Computed values

crystal, symmetry, case, method, result
BaCaIn2Al2Te8, P422, -2% biaxial strain in the (001) plane, r²SCAN, lowest optical phonon at the zone centre (negative if imaginary) 41.95 cm⁻¹; mean electronic relative permittivity 7.617; long-wavelength refractive index (mean over directions) 2.760
MgCu2GeSe4, "I-42m, no. 121", -, GGA-PBEsol, formation energy -0.46 eV/atom